Computed values

SiO2 on 4H-SiC(1-100), Si atom (bonded to 1 H at 1.74 Å and 3 C at 1.83 to 1.90 Å; bonded to the added H; 0.4 Å into the 4H-SiC from the interface) at interstitial H (charge +1; 2.1 Å into the 4H-SiC from the interface) in a stack
functional: HSE06
remark: one small model of the interface
ground-state Si partial charge from intrinsic atomic orbitals: 1.19 e

copper in Fm-3m, ordered alloy with Nb substituting for 1 of 16 Cu atoms, neutral Cu15Nb cell with Im-3m symmetry, [110] tension, lateral contraction and shears free to relax
functional: r²SCAN
d(Cu–Cu) (most elongated Cu–Cu bond, tensile strain ε = 0%): 2.522 Å
d(Cu–Cu) (most elongated Cu–Cu bond, tensile strain ε = 1%): 2.554 Å
d(Cu–Cu) (most elongated Cu–Cu bond, tensile strain ε = 2.5%): 2.601 Å
d(Cu–Cu) (most elongated Cu–Cu bond, tensile strain ε = 5%): 2.684 Å
d(Cu–Cu) (most elongated Cu–Cu bond, tensile strain ε = 6.2%): 2.727 Å
d(Cu–Cu) (most elongated Cu–Cu bond, tensile strain ε = 7.5%): 2.768 Å

Si2H6(ads) → 2 SiH3(ads) on TaSi2(10-12) (Si-terminated) with a preadsorbed Cl coverage of 9.2 nm⁻², 1.53 nm² surface supercell
functional: harmonic transition-state theory on rev-vdW-DF2
remark: this method missed its lab check on clean surfaces' barriers; the surface itself rearranges; the layer rearranges into a lower form than its reference; it may split as it lands; the layer has a lower arrangement that the search missed; counts from the reactant's rearranged layer; the top may be too high, as its layer is in a higher form than the reactant's; may include a further rebuilding of the surface; the layer is metastable; only an estimate, as no saddle converged
log10 of the rate constant of the forward reaction in s⁻¹ at 200 °C: -19.7
log10 of the rate constant of the forward reaction in s⁻¹ at 300 °C: -14.7
log10 of the rate constant of the forward reaction in s⁻¹ at 400 °C: -11.2

beta-Ga2O3 in C2/m, Li on Ga's site next to a vacancy of O, on the O site with 3 Ga neighbours at a mean 1.91 Å and the Ga site with 6 O neighbours at a mean 2.00 Å, net spin 1 μB at charge -1 and 0 μB at charge -2, in a metastable form at charge -2
functional: r²SCAN
remark: one charge is never the lowest (negative U); the host also self-traps holes; such values missed their lab check
emission bandwidth at 0 K for hole capture by a center of charge -2: 0.49 eV